Calculated properties

Compound; Case; Method; Remark; Result
interstitial H in a-InGaZnO4 cooled at a rate of 270 K ps⁻¹; 168-atom model no. 4; HSE06 (relaxed in HSE06) + transition-state theory with r2SCAN prefactors; "a learned potential made the glass; the activation energy is too high, to judge by measurements; the highest saddle's energy is only estimated"; "log10 of the effective defect diffusivity in cm²/s at 100 °C, Fermi level at the conduction band minimum, including trapping at charge -1 -20.8; log10 of the effective defect diffusivity in cm²/s at 200 °C, Fermi level at the conduction band minimum, including trapping at charge -1 -16.8; log10 of the effective defect diffusivity in cm²/s at 300 °C, Fermi level at the conduction band minimum, including trapping at charge -1 -14.2; log10 of the effective defect diffusivity in cm²/s at 400 °C, Fermi level at the conduction band minimum, including trapping at charge -1 -12.3"
hydroxylated α-cristobalite SiO2(101) (single silanols, 4.9 OH/nm²); "Cl atom (in Cl3H2HfO3Si; bonded to Hf; one of 3 alike) of the adsorbed product of the step Si-O-H* + HfCl4 → Si-O-HfCl3* + HCl (earlier: SiCl4 binds at O-H and loses Cl as HCl, then H2O replaces the grafted group's Cl with OH, releasing HCl (three times)), 0.61 nm⁻² coverage"; HSE06 ΔSCF on r2SCAN+rVV10 geometries; "not checked against measurements; the product may have lower forms"; Cl 2p3/2 core-level shift (CLS) from the line of Cl bound to Hf in gas-phase HfCl4 -1.58 eV